NiSi2P3 (Imm2), (011) slab, outermost layer Ni, subsurface P and, on the other side, outermost layer P, subsurface Si | r2SCAN meta-GGA | mean surface energy γ: 1.20 J/m^2 | isotropic part of the mean tensile surface stress: -0.9 N/m
MgAg3F6 (P2_1/c), (001) slab, outermost layer 2 F, subsurface AgMg and, on the other side, outermost layer F, subsurface Ag | r2SCAN meta-GGA | mean surface energy γ: 0.46 J/m^2 | isotropic part of the mean tensile surface stress: 0.1 N/m
defect chalcopyrite Ga2CdSe4, (102) slab, outermost layer CdGa2Se3, subsurface Se and, on the other side, outermost layer Se, subsurface CdGa2Se3 | r²SCAN+rVV10 | mean surface energy γ: 0.63 J/m^2 | occupied surface-state energy relative to the VBM: 0.69 eV | isotropic part of the mean tensile surface stress: 0.2 N/m
Al8Fe4Er (I4/mmm), (101) slab, outermost layer Al, subsurface Fe2Al2 and, on the other side, outermost layer Al, subsurface ErFe2Al2 | r2SCAN meta-GGA | mean surface energy γ: 1.86 J/m^2 | isotropic part of the mean tensile surface stress: 0.5 N/m
Zn3Pt4Mn (I4/mmm), (101) slab, outermost layer Zn, subsurface Pt, Zn, Pt and Mn and, on the other side, outermost layer Pt, subsurface Zn, Pt and Mn | r2SCAN meta-GGA | mean surface energy γ: 1.94 J/m^2 | isotropic part of the mean tensile surface stress: 1.7 N/m
Ti(CO3)2 (P21/c), (010) surface, ending in O over Ti and, on the other side, ending in 2 O over C | r2SCAN meta-GGA | mean surface energy γ: 0.78 J/m^2 | occupied surface-state energy relative to the VBM: 0.61 eV | isotropic part of the mean tensile surface stress: -0.6 N/m
SnInZr6 (P-6m2), (0001) slab, outermost layer Zr3In, subsurface Zr3Sn and, on the other side, outermost layer Zr3Sn, subsurface Zr3In | r2SCAN meta-GGA | mean surface energy γ: 1.59 J/m^2 | isotropic part of the mean tensile surface stress: 1.5 N/m
Fe6ZrP4 (P-6m2), (0001) slab, outermost layer Fe3P3, subsurface ZrFe3P and, on the other side, outermost layer ZrFe3P, subsurface Fe3P3 | r2SCAN meta-GGA | mean surface energy γ: 2.27 J/m^2 | isotropic part of the mean tensile surface stress: -1.2 N/m
G-phase Co16Ti6Si7, (111) slab, outermost layer 3 Si, subsurface Co, 3 Co, 3 Ti, 3 Co and CoSi4 and, on the other side, outermost layer Co, subsurface 3 Co, 3 Ti, 3 Co and Co | r2SCAN meta-GGA | mean surface energy γ: 2.43 J/m^2 | isotropic part of the mean tensile surface stress: 1.3 N/m
Pt5Pd2Zr (I4/mmm), (101) slab, outermost layer Pt, subsurface Pt and Pt and, on the other side, outermost layer Pd, subsurface Pt and Zr | r2SCAN meta-GGA | mean surface energy γ: 2.13 J/m^2 | isotropic part of the mean tensile surface stress: 2.8 N/m
filled skutterudite Ru4LaSb12, (211) slab, outermost layer Sb, subsurface LaRu2 and, on the other side, outermost layer Sb, subsurface Sb and Sb | r2SCAN meta-GGA | mean surface energy γ: 1.14 J/m^2 | isotropic part of the mean tensile surface stress: 0.4 N/m
AlBa3O5 (I4/mcm), (110) slab, outermost layer Ba, subsurface Ba2O2 and, on the other side, outermost layer 2 O, subsurface Ba2Al2O4 | r2SCAN meta-GGA | mean surface energy γ: 0.74 J/m^2 | isotropic part of the mean tensile surface stress: 0.0 N/m
Zn5V4 (I4/mmm), (101) slab, outermost layer V2Zn, subsurface VZn2 and, on the other side, outermost layer VZn2, subsurface VZn2 | r2SCAN meta-GGA | mean surface energy γ: 1.89 J/m^2 | isotropic part of the mean tensile surface stress: 1.4 N/m
Ni2CsF6 (Fd-3m), (100) slab, outermost layer CsF4, subsurface F and, on the other side, outermost layer F, subsurface 2 Ni | r2SCAN meta-GGA | mean surface energy γ: 0.71 J/m^2 | isotropic part of the mean tensile surface stress: 0.1 N/m
Nd2AlGe6 (C2/m), (110) surface, ending in 2 Ge over 2 Ge and, on the other side, ending in Ge over Nd | r2SCAN meta-GGA | mean surface energy γ: 0.93 J/m^2 | isotropic part of the mean tensile surface stress: 1.2 N/m
C10H12CdN4O4 (P-1), (101) slab, outermost layer OH (out of C2O2N2H4), subsurface C (out of CH), C and H and, on the other side, outermost layer H, subsurface H (out of CH), CN, C, C2ON2H3 (out of C2O2N2H4) and C | r²SCAN+rVV10 | mean surface energy γ: 0.25 J/m^2 | occupied surface-state energy relative to the VBM: 0.51 eV | isotropic part of the mean tensile surface stress: 0.0 N/m
GaInZnTeSe3 (P1), (001) slab, outermost layer a half-occupied layer of Te, subsurface Ga and, on the other side, outermost layer a half-occupied layer of Te, subsurface Se | r²SCAN+rVV10 | mean surface energy γ: 0.87 J/m^2 | isotropic part of the mean tensile surface stress: 0.6 N/m
PtDySb (F-43m), (311) slab, outermost layer a half-occupied layer of Pt, subsurface Sb and, on the other side, outermost layer a half-occupied layer of Pt, subsurface Dy | r2SCAN meta-GGA | mean surface energy γ: 1.50 J/m^2 | isotropic part of the mean tensile surface stress: 0.6 N/m
ordered Ga0.75Al0.25N (Pm), (010) slab, outermost layer GaAlN2, subsurface Ga2N2 and, on the other side, outermost layer Ga2N2, subsurface GaAlN2 | r2SCAN meta-GGA | mean surface energy γ: 2.09 J/m^2 | surface LUMO depth below the bulk conduction band minimum: 0.22 eV | isotropic part of the mean tensile surface stress: -0.9 N/m
Ti3N (P6_322), (10-10) slab, outermost layer Ti2N, subsurface Ti2N and, on the other side, outermost layer 2 Ti, subsurface Ti2N | r2SCAN meta-GGA | mean surface energy γ: 2.39 J/m^2 | isotropic part of the mean tensile surface stress: 1.7 N/m
Ga7BN8 (Cm), (021) surface, ending in Ga3BN4 over Ga4N3 and, on the other side, ending in N over Ga4N3 | r2SCAN meta-GGA | mean surface energy γ: 1.57 J/m^2 | occupied surface-state energy relative to the VBM: 0.16 eV | surface LUMO depth below the bulk conduction band minimum: 0.42 eV | isotropic part of the mean tensile surface stress: -1.1 N/m
AuMg3 (P-3c1), (10-11) slab, outermost layer Au, subsurface Mg and, on the other side, outermost layer Mg, subsurface MgAu | r2SCAN meta-GGA | mean surface energy γ: 1.03 J/m^2 | isotropic part of the mean tensile surface stress: 0.4 N/m
Ga8Ag3Y3 (Immm), (011) slab, outermost layer a half-occupied layer of Ga, subsurface Ga and Y and, on the other side, outermost layer a half-occupied layer of Ga, subsurface Ga and YAg | r2SCAN meta-GGA | mean surface energy γ: 1.12 J/m^2 | isotropic part of the mean tensile surface stress: 1.7 N/m
CuPtNiSc (Pmmm), (010) slab, outermost layer NiCu, subsurface ScPt and, on the other side, outermost layer ScPt, subsurface NiCu | r2SCAN meta-GGA | mean surface energy γ: 1.88 J/m^2 | isotropic part of the mean tensile surface stress: 2.2 N/m
Al3NiY10 (P6_3/mmc), (10-11) slab, outermost layer Y, subsurface Y and 2 Al and, on the other side, outermost layer Y, subsurface 2 Al | r2SCAN meta-GGA | mean surface energy γ: 1.17 J/m^2 | isotropic part of the mean tensile surface stress: 1.3 N/m
CoDyC (P4_2/mmc), (001) slab, outermost layer CoC, subsurface Dy and, on the other side, outermost layer Dy, subsurface CoC | r2SCAN meta-GGA | mean surface energy γ: 2.26 J/m^2 | isotropic part of the mean tensile surface stress: 0.7 N/m
Zr6ON (R32), (0001) slab, outermost layer 3 Zr, subsurface O, 3 Zr and N and, on the other side, outermost layer O, subsurface 3 Zr and N | r2SCAN meta-GGA | mean surface energy γ: 1.92 J/m^2 | isotropic part of the mean tensile surface stress: 0.7 N/m
stannite Ag2CdGeSe4 (I-42m), (103) surface, ending in Se over Ge and, on the other side, ending in Ag over Se | r²SCAN+rVV10 | mean surface energy γ: 0.45 J/m^2 | isotropic part of the mean tensile surface stress: 0.4 N/m
V3Mn3Ag2O12 (C2/c), (110) slab, outermost layer O, subsurface O, MnO2 and V and, on the other side, outermost layer O (out of MnO3), subsurface O and V | r2SCAN meta-GGA | mean surface energy γ: 0.71 J/m^2 | isotropic part of the mean tensile surface stress: 0.9 N/m
SnZnCuAgTe4 (I-4), (001) slab, outermost layer AgCu, subsurface 2 Te and, on the other side, outermost layer 2 Te, subsurface ZnSn | r²SCAN+rVV10 | mean surface energy γ: 0.58 J/m^2 | isotropic part of the mean tensile surface stress: 0.4 N/m
CdZn3Se4 (P-43m), (210) surface, ending in Cd (out of CdZn) over Se, half a plane of Zn and Se and, on the other side, ending in half a plane of Zn over Se, Zn (out of CdZn) and Se | r2SCAN meta-GGA | mean surface energy γ: 0.50 J/m^2 | isotropic part of the mean tensile surface stress: 0.1 N/m
U4Tc7Ge6 (Im-3m), (110) surface, ending in 2 Tc over 2 Ge and, on the other side, ending in U2TcGe2 over 2 Tc | r2SCAN meta-GGA | mean surface energy γ: 1.96 J/m^2 | isotropic part of the mean tensile surface stress: 1.6 N/m